First-principles data

1. OH-terminated wurtzite ZnO(0001) with a bridging hydroxyl density of 5.6 nm⁻², reaction O-H* + Ru(EtCp)2 → O-Ru(EtCp)* + EtCpH (Ru(EtCp)2 = bis(ethylcyclopentadienyl)ruthenium), A = 1.08 nm², P = 10 Pa: transition-state theory on rev-vdW-DF2//r2SCAN+rVV10 (remark: this method missed its lab check on sticking probabilities; a higher saddle may lie on the way; the polar slab has an unscreened field) Arrhenius parameter Ea for the rate constant from the adsorbed state at 250 °C 1.72 eV, log10 of the first-order rate constant for reaction of the adsorbed species, in s⁻¹, at 250 °C -4.1, log10 of the rate constant of the reverse reaction in s⁻¹ at 250 °C 9.4, decadic logarithm of the reaction probability per incident molecule at 250 °C -14.6
2. bare CoSi2(111) with the surface stacking sequence Si/Co/Si, reaction Hf(NMe2)4 → C8H23HfN4* + H* (by C-H scission; Hf(NMe2)4 = tetrakis(dimethylamido)hafnium) at a full inhibitor layer of butanethiol (bound by BuSH → C4H9S* + H*; 3.6 per nm²), A = 1.10 nm², P = 10 Pa: transition-state theory on optB88-vdW//r2SCAN+rVV10 (remark: not checked against measurements; from a constrained structure, not a true saddle; with estimated vibrations) Arrhenius parameter Ea for the rate constant from the adsorbed state at 250 °C 2.07 eV, log10 of the first-order rate constant for reaction of the adsorbed species, in s⁻¹, at 250 °C -13.5, decadic logarithm of the reaction probability per incident molecule at 250 °C -22.8
3. bare W(110) slab, reaction SiH3(NiPr2) → SiH2(NiPr2)* + H* (SiH3(NiPr2) = (diisopropylamino)silane) at a full inhibitor layer of butanethiol (bound by BuSH → C4H9S* + ½ H2; 6.1 per nm²), less one molecule per cell,, A = 1.48 nm², P = 10 Pa: transition-state theory on rev-vdW-DF2//r2SCAN+rVV10 (remark: not checked against measurements; from a constrained structure, not a true saddle; the reference layer relaxed to a lower form; the top may be a constrained point on the way into the layer; with estimated vibrations) Arrhenius parameter Ea for the rate constant from the adsorbed state at 250 °C 1.32 eV, log10 of the first-order rate constant for reaction of the adsorbed species, in s⁻¹, at 250 °C -0.6, log10 of the rate constant of the reverse reaction in s⁻¹ at 250 °C 6.5, decadic logarithm of the reaction probability per incident molecule at 250 °C -14.9
4. β-Si3N4(0001) with 6.0 OH and 6.0 NH per nm², carrying the product of O-H* + Ru(acac)2(CO)2 → O-Ru(acac)(CO)2* + Hacac, reaction Ru(acac)(CO)2* + H2 → RuH(CO)2* + Hacac, A = 1.50 nm², P = 10 Pa: transition-state theory on ωB97M-V//r2SCAN+rVV10 (remark: not checked against measurements; the precursor's own reaction is doubtful; the slab has a lower form) Arrhenius parameter Ea for the rate constant from the adsorbed state at 250 °C 0.86 eV, log10 of the first-order rate constant for reaction of the adsorbed species, in s⁻¹, at 250 °C 4.4, log10 of the rate constant of the reverse reaction in s⁻¹ at 250 °C 3.2, kB T² d ln k_des/dT for the gaseous product at 250 °C 1.13 eV, 250 °C desorption rate constant of the gaseous product, as log10(k/s⁻¹) 7.0, decadic logarithm of the reaction probability per incident molecule at 250 °C -8.3